First-principles data

## amorphous InGaZn4O7 with an amorphous Al2O3 overlayer, O vacancy with 2 N in place of 2 O beside it (charge +3; spin moment 1 μB; 1.3 Å into the amorphous Al2O3 from the interface; nearest its centre are Al at 1.2 Å, N at 1.6 Å and N at 1.9 Å) in a stack
PBEsol on HSE06 geometries results
remark: atoms' shifts narrowly missed their lab check; one small model of the interface; includes a wider rearrangement of the stack; atoms move off their sites
initial-state Zn 2p XPS shift produced by the defect at a single atomic site 2.8 Å from its center: 1.20 eV
initial-state Zn 2p XPS shift produced by the defect at a single atomic site 3.0 Å from its center: 0.33 eV
initial-state O 1s XPS shift produced by the defect at a single atomic site 3.1 Å from its center: -0.62 eV
initial-state Zn 2p XPS shift produced by the defect at a single atomic site 3.2 Å from its center: 1.15 eV
defect-induced initial-state O 1s binding-energy shift for one atom 3.3 Å from the defect center (lower-valued of 2 site types at that distance): 0.49 eV
change in O 1s binding energy on introducing the defect (initial-state model, single atom, higher in value of 2 kinds of site 3.3 Å from the defect centre): 0.71 eV